hydroxyl-covered anatase TiO2(001) with a terminal OH density of 4.7 × 10¹⁴ cm⁻², Cl atom (bonded to Zr, and to Ti of the surface; one of 3 alike) of intact adsorbed ZrCl4, 0.78 nm⁻² coverage by r2SCAN+rVV10 (remark: the real surface's full reconstruction is left out) -> internuclear distance of the chlorine-zirconium bond 2.66 Å, bond length between adsorbate Cl and surface Ti 2.45 Å, height along the surface normal, measured from the adsorbate-free slab's topmost heavy atom 0.8 Å
hydroxylated (-111) surface of monoclinic ZrO2 with 4.5 bridging OH groups per nm², Cl atom (bonded to Zr of the surface; accepting 2 H bonds from O) of reacted SOCl2 (split into OS (on O and Zr), HCl (with H from the slab, on Zr) and Cl (on Zr)), 0.75 nm⁻² coverage by r2SCAN+rVV10 (remark: other products may be lower) -> bond length between adsorbate Cl and surface Zr 2.64 Å, min. accepted H-bond length (H···A, donor O) 2.48 Å, height along the surface normal, measured from the adsorbate-free slab's topmost heavy atom 1.0 Å